Simulation summary

[r2SCAN] non-crystalline In–Ga–Zn oxide with [In]:[Ga]:[Zn] = 1:3:6, O atom (bonded to 1 Ga and 2 Zn at 1.80 to 2.13 Å), pristine structure from quench run 2 (remark: such values missed their lab check; a learned potential made the glass): C_Q(¹⁷O) = 3.76 MHz, asymmetry η_Q of the quadrupole coupling tensor = 0.74
[RPBE ΔSCF on r2SCAN+rVV10 geometries] Mo(110) with half a monolayer of O adsorbed at three-fold hollows in a (2×1) pattern, C atom (bonded to 3 H and C; one of 2 alike) of intact adsorbed ZnEt2, at a coverage of 0.89/nm² (remark: its lab check passed, but had no case like this; at best metastable, as a reacted form is lower): C 1s core-level binding energy (CLBE, Fermi-level reference, aligned to one measured peak) = 283.90 eV